crystal; space group; case; theory; remark; result
NbZr2TiSi4; Pm; -; PW91; -; density of states within about 0.4 eV of the Fermi energy 0.436 states/eV per atom
TiSn3S4Te2Se2; C2/m; -; LDA; -; density of states within about 0.4 eV of the Fermi energy 0.397 states/eV per atom
AgCu5Sn2; Pmm2; neutral point defect V_Cu (site 3 of 3), 32-atom supercell; PBEsol; -; density of states within about 0.4 eV of the Fermi energy 0.281 states/eV per atom
WGeSi; I4mm; point defect Zn_Ge, site fraction 1/9; PBEsol; -; density of states within about 0.4 eV of the Fermi energy 0.244 states/eV per atom
Zr8C3N5; Cm; -; vdW-DF2; -; density of states within about 0.4 eV of the Fermi energy 0.276 states/eV per atom
YPtCu4; F-43m; neutral point defect V_Y, 24-atom supercell; LDA; -; density of states within about 0.4 eV of the Fermi energy 0.415 states/eV per atom
WMoN2; P3m1; point defect B_N (site 3 of 4), 25% B substitution; r2SCAN; -; density of states within about 0.4 eV of the Fermi energy 0.315 states/eV per atom
FePtNi; Cm; -; PBE; -; "density of states within about 0.4 eV of the Fermi energy 0.980 states/eV per atom; spin polarization near the Fermi level -50.67 %; maximum local spin moment 2.933 μB"
Co2HfSi2; I4/mmm; -; LDA; -; density of states within about 0.4 eV of the Fermi energy 0.553 states/eV per atom
Re2C; P63/mmc; -; r²SCAN+SOC; -; density of states within about 0.4 eV of the Fermi energy 0.250 states/eV per atom
CdZn5; P-6m2; neutral point defect V_Zn (site 3 of 3), 24-atom supercell; PBE; -; density of states within about 0.4 eV of the Fermi energy 0.290 states/eV per atom
TiTa2NbC4; R3m; -; r2SCAN; -; density of states within about 0.4 eV of the Fermi energy 0.308 states/eV per atom
YRh2; Fd-3m; neutral point defect H_i, 24-atom supercell; LDA; -; density of states within about 0.4 eV of the Fermi energy 0.674 states/eV per atom
SrInCdSb2; P3m1; point defect Sn_Sb (next to 1 Cd and 3 In), 16.7% Sn substitution; PBEsol+D3(BJ); -; density of states within about 0.4 eV of the Fermi energy 0.277 states/eV per atom
Mo3RuNi2Si3; P3m1; neutral Ru-on-Ni antisite (next to 5 Mo and 3 Si), 36-atom cell; LDA; -; density of states within about 0.4 eV of the Fermi energy 0.465 states/eV per atom
Cd2Al5; I4/mmm; point defect Li_Cd, site fraction 1/10; revPBE+D3(BJ); -; density of states within about 0.4 eV of the Fermi energy 0.362 states/eV per atom
TaNbWS6; Cm; -; optB88-vdW; doubtful: the average over energy may be far from the value at the Fermi level itself, and can even change the other way; density of states within about 0.4 eV of the Fermi energy 0.385 states/eV per atom
TaSSe; P3m1; neutral Se vacancy (site 4 of 4), 36-atom cell; vdW-DF; -; density of states within about 0.4 eV of the Fermi energy 0.589 states/eV per atom
KPb2; Fd-3m; -; r2SCAN; doubtful; density of states within about 0.4 eV of the Fermi energy 0.655 states/eV per atom
211 MAX phase vanadium aluminum carbide; -; neutral point defect v_V, 32-atom supercell; r2SCAN; -; density of states within about 0.4 eV of the Fermi energy 0.529 states/eV per atom
Pt2S2SeTe; P3m1; point defect Ga_Pt (next to 3 S and 3 Te), 25% Ga substitution; r2SCAN; doubtful: the average over energy may be far from the value at the Fermi level itself, and can even change the other way; density of states within about 0.4 eV of the Fermi energy 0.214 states/eV per atom
ZrTiN2; R-3m; -; PBEsol; -; density of states within about 0.4 eV of the Fermi energy 0.396 states/eV per atom
LaBi2; Cmce; -; PBE; doubtful; density of states within about 0.4 eV of the Fermi energy 0.461 states/eV per atom
Ti3HfCN3; P4/mmm; point defect F_N (next to 6 Ti), site fraction 1/12; PBE; -; density of states within about 0.4 eV of the Fermi energy 0.375 states/eV per atom
CsMn2P2; I4/mmm; point defect Te_P, site fraction 1/10; PBE; -; "density of states within about 0.4 eV of the Fermi energy 0.690 states/eV per atom; spin polarization near the Fermi level -55.25 %; total magnetization of the cell 18.05 μB; maximum local spin moment 2.007 μB"
MgCdHf2Re4Fe4; P1; -; r2SCAN; -; "density of states within about 0.4 eV of the Fermi energy 0.704 states/eV per atom; spin polarization near the Fermi level 4.05 %; maximum local spin moment 2.324 μB"
hcp elemental silver; P63/mmc; neutral point defect B_i, 36-atom simulation cell, -0.75% equibiaxial strain parallel to (0001); PBE+D3(BJ); -; density of states within about 0.4 eV of the Fermi energy 0.278 states/eV per atom
CdMg4SeTe4; R-3m; point defect As_Te (next to 3 Cd and 3 Mg), site fraction 1/12; PBEsol; -; density of states within about 0.4 eV of the Fermi energy 0.227 states/eV per atom
Sn2SiC; R3m; neutral Sn vacancy (4-fold site), 28-atom cell; LDA; -; density of states within about 0.4 eV of the Fermi energy 0.203 states/eV per atom
β-lithium aluminide; -; point defect Zn_Al, 3.12% Zn substitution; PBEsol; doubtful; density of states within about 0.4 eV of the Fermi energy 0.132 states/eV per atom
cuprostibite (dicopper antimonide); -; neutral point defect Cu_Sb, 24-atom supercell; PBE; -; density of states within about 0.4 eV of the Fermi energy 0.334 states/eV per atom
Au2PbP2; Cmcm; Al substituting for Pb, 16.7% Al; PBE; -; density of states within about 0.4 eV of the Fermi energy 0.328 states/eV per atom